PET-OMAD-S (machine-learned potential) predicts that trigonal Rh9TiHf2 (space group #164) has a bulk modulus of 221 GPa. HISS predicts that orthorhombic AlLaS2 (space group #31) has a bulk modulus of 50 GPa. HSE06 hybrid DFT predicts that trigonal SnCdPbTe3 (space group #156) has a bulk modulus of 43 GPa. rVV10 predicts that rhombohedral WNb3O8 (space group #160) has a bulk modulus of 97 GPa.